Q: What does r2SCAN+rVV10 give for Ta4S (No. 129)?
A: The net moment is 0.00 μB per atom.

Q: What does HSE give for Ga3InSb3As (No. 160)?
A: The theoretical band gap is 0.61 eV.

Task: estimate the r2SCAN, of the electrons alone, at long wavelengths result for LaLu3Cr6O24 (C2).
Answer: refractive index 1.960 and birefringence 0.109

Task: estimate the r²SCAN result for Zr (I4/mcm).
Answer: largest atomic moment 0.32 μB, magnetisation 0.00 T, size of the spin polarisation at Fermi level 0.00 % and lead of parallel spins over the best other order -13 meV per magnetic atom

Q: What does RPBE give for the (10-10) surface of CuSb (P63/mmc)?
A: The adsorption energy of S by RPBE is 0.39 eV.

Q: What does r²SCAN give for the (010) face of Ni5Ge3 (No. 15) (no spin)?
A: The work function is 4.78 eV.

Q: What does r²SCAN give for neodymium aluminate perovskite (No. 167)?
A: The hole mass in the heaviest direction is 1.97 mₑ, the holes' distance to the next band at their edge is 0.85 eV, the holes' least distance to the next band, among the states near their edge is 0.12 eV and the distance from the holes' edge to the other spin's is 0.00 eV.

Q: What does r2SCAN+rVV10 give for BaAg2SiS4 (I-42m)?
A: The energy of formation is -1.08 eV per atom.

Task: estimate the r²SCAN result for FeAl (R-3m).
Answer: root-mean-square Fermi velocity 2.94 10⁵ m/s, plasma frequency along a 3.29 eV, plasma frequency along b 3.29 eV and plasma frequency along c 3.26 eV

Task: estimate the HSE result for In3N (No. 221).
Answer: theoretical band gap 0.00 eV

Task: estimate the HSE result for NaSn6Ge24WTe32 (R3m).
Answer: theoretical band gap 0.65 eV

Task: estimate the r2SCAN, with faces that a learned potential relaxed and DFT didn't result for Tl2Ba2Cu3F12 (Pn-3).
Answer: formation energy of a 5 nm particle, from slabs that a learned potential relaxed and DFT didn't -2.558 eV per atom

Q: What does r2SCAN+rVV10 give for PbSn3(SO4)4F8 (P1)?
A: The shear modulus is 33 GPa and the Young's modulus is 81 GPa.

Q: What does r²SCAN give for potassium pyrovanadate (No. 19)?
A: The bulk modulus is 30 GPa.

Q: What does r²SCAN give for NbHf3Si6As2 (No. 12)?
A: The volume is 16.6 Å³ per atom.

Q: What does GGA-PBEsol give for ZnBaSi (No. 187)?
A: The net moment is 0.00 μB per atom.

Q: What does HSE06+D3 give for MgCuBa2O2SeF (No. 129)?
A: The theoretical band gap is 2.73 eV.

Q: What does r²SCAN give for Ni4MnTh (No. 216)?
A: The theoretical band gap is 0.00 eV.

Q: What does r2SCAN+rVV10 give for Nb2NaKTe4 (No. 58)?
A: The density is 5.91 g/cm³, the energy above competing phases is 47 meV/atom and the cohesive energy is 3.97 eV/atom.

Task: estimate the G0W0 from r2SCAN (with r2SCAN's spin-orbit coupling added) result for In3AsSe3 (No. 8).
Answer: theoretical excess of the least direct gap over the band gap by G0W0 with spin-orbit coupling 0.00 eV

Task: estimate the r2SCAN+U result for Sr7LaMn8Se8O48 (P1).
Answer: density 4.75 g/cm³ and energy above competing phases 88 meV/atom

Q: What does r²SCAN give for Ga4Rh2O9 (P-3c1)?
A: The net moment is 0.00 μB per atom.

Task: estimate the r2SCAN+rVV10 result for CdIn10GeTe12Se6 (P1).
Answer: density 5.52 g/cm³, energy above competing phases 44 meV/atom and cohesive energy 3.04 eV/atom

Q: What does r²SCAN give for the (001) face of Al5Ni4 (No. 139) (no spin)?
A: The work function is 3.87 eV.